MgSc₃O in Cmmm was studied in MACE-MPA-0 (machine-learned potential), where its modulus of rigidity (Hill average) equals 47.04 GPa, its E_VRH equals 119.3 GPa, its ν_VRH equals 0.268, its aggregate compressional wave velocity VP equals 6.875 km s⁻¹, its aggregate shear-wave velocity VS equals 3.870 km s⁻¹ and its Debye temperature from elastic constants equals 484.5 K. SnSb₄Se₇ in P3̄m1 was studied in rev-vdW-DF2, where its modulus of rigidity (Hill average) equals 25.48 GPa, its E_VRH equals 63.25 GPa, its C11 equals 89.01 GPa, its C12 equals 24.29 GPa, its C13 equals 26.33 GPa and its C33 equals 48.76 GPa. TiMo₁₅ in Pm3̄m was studied in PET-OMAD-S (machine-learned potential), where its modulus of rigidity (Hill average) equals 89.04 GPa, its E_VRH equals 238.6 GPa, its C11 equals 411.4 GPa, its C12 equals 165.9 GPa, its C44 equals 71.66 GPa and its ν_VRH equals 0.340. Within PET-OMAD-S+D3(BJ) (machine-learned potential), Ag₂MgI₄ in Cmmm is found to have a modulus of rigidity (Hill average) of 12.63 GPa, an E_VRH of 33.95 GPa, a ν_VRH of 0.344, an aggregate compressional wave velocity VP of 2.927 km s⁻¹, an aggregate shear-wave velocity VS of 1.428 km s⁻¹ and a Debye temperature from elastic constants of 156.1 K. Within rVV10, C16H4I4N4 in P-1 is found to have a modulus of rigidity (Hill average) of 8.33 GPa, an E_VRH of 21.93 GPa and a ν_VRH of 0.317. SrCaMgAl7 in P-4m2 was studied in PET-OMat-S (machine-learned potential), where its modulus of rigidity (Hill average) equals 23.84 GPa, its E_VRH equals 61.79 GPa, its C11 equals 80.85 GPa, its C12 equals 31.06 GPa, its C13 equals 31.35 GPa and its C33 equals 108.6 GPa. Within PET-OMat-S (machine-learned potential), RhMn₃Ag₂ in Pm (remark: doubtful) is found to have a modulus of rigidity (Hill average) of 31.01 GPa, an E_VRH of 83.76 GPa, a ν_VRH of 0.351, an aggregate compressional wave velocity VP of 3.987 km s⁻¹, an aggregate shear-wave velocity VS of 1.912 km s⁻¹ and a Debye temperature from elastic constants of 255.2 K. Within PET-OMat-S (machine-learned potential), Cu₂CaGeSe₄ in I4̄2m is found to have a modulus of rigidity (Hill average) of 13.99 GPa, an E_VRH of 38.21 GPa, a C11 of 76.60 GPa, a C12 of 50.10 GPa, a C13 of 43.58 GPa and a C33 of 42.38 GPa.